With r2SCAN+rVV10, we obtain for a free-standing (101) film of 8 cation layers cut from polar orthorhombic (Pca21) HfO2 (polar axis c, with 3 HCl taken up on each face per 36 Å² cell) (remark: not checked against measurements; it may have no barrier to the lower form; only metastable) an effective coordination number in cation layer 7, counted from the positively polarized surface of 6.6 and an effective coordination number in cation layer 8, counted from the positively polarized surface of 6.2.